DFT results

## a-InGaZnO₄ at a low density of 5.53 g/cm³, In atom (bonded to 6 O at 2.12 to 2.22 Å), non-defective cell, melt-quench realization 6
r2SCAN with semicore states results
remark: such values missed their lab check, which had only other elements; a learned potential made the glass
QCC C_Q for In-115: 146 MHz

## In-Ga-O in the amorphous phase (In:Ga at. ratio 1:1), In atom (bonded to 5 O; 2.45 Å from the defect) at an O vacancy holding one H (charge +1; as H on metal; the missing O was bonded to 3 In; nearest metals In at 2.0 Å, In at 2.1 Å, In at 2.5 Å, Ga at 3.2 Å and In at 3.5 Å)
HSE06 on r2SCAN geometries results
remark: such values missed their lab check, which had only other elements; a learned potential made the glass
QCC C_Q for In-115: -318 MHz